{"formula": "YRhGe", "sg": "Pnma", "xc": "MACE-MPA-0 (machine-learned potential)", "ΔHf [eV atom⁻¹]": -1.01}
{"formula": "Sr2CoNbO6", "sg": "Fm-3m", "case": "Zn incorporated on the Co sublattice (Zn_{Co}), sublattice concentration 1/4", "xc": "GAM", "remark": "doubtful: the cells may be in different spin or electronic states, so their differences needn't come from the stated change", "ΔE_sub [eV]": -2.23}
{"formula": "Co2Pt4Ni3", "sg": "C2/m", "xc": "DFT-r2SCAN", "density of states within about 0.4 eV of the Fermi energy [states/eV per atom]": 0.912, "spin polarization around the Fermi energy [%]": -63.29, "largest atomic spin magnetic moment [μ_B]": 2.106}
{"formula": "Ni5AlIn2", "sg": "Cmmm", "xc": "DFT-PBEsol", "density of states within about 0.4 eV of the Fermi energy [states/eV per atom]": 0.565, "mixing energy relative to Ni5Al3 and Ni5In3 in the Cmmm structure [meV/atom]": 26.90}
{"formula": "Na2Li2NpO5", "sg": "Cm", "case": "Pt incorporated on the Na sublattice (Pt_{Na}) (site 1 of 2), sublattice concentration 1/8", "xc": "DFT-HSE06", "remark": "doubtful: the cells may be in different spin or electronic states, so their differences needn't come from the stated change", "calculated largest energy gap near the Fermi level [eV]": 1.849, "calculated occupied-unoccupied gap [eV]": 0.378, "largest atomic spin magnetic moment [μ_B]": 1.357}
{"formula": "Sc4Al3N7", "sg": "Cm", "case": "C substituting for N (site 4 of 7), 1 in 21", "xc": "optB86b-vdW", "calculated largest energy gap near the Fermi level [eV]": 0.387, "calculated occupied-unoccupied gap [eV]": 0.000}
{"formula": "MgCuSi", "sg": "P31m", "case": "neutral Mg-site vacancy (V_{Mg}), 27-atom simulation cell, with respect to the elemental phases", "xc": "DFT-PBEsol", "defect formation enthalpy ΔHf [eV]": 1.51}
{"formula": "PbSe2", "sg": "I4/mcm", "case": "Sn substituting for Se, 25% Sn", "xc": "DFT-HSE06", "calculated occupied-unoccupied gap [eV]": 0.000}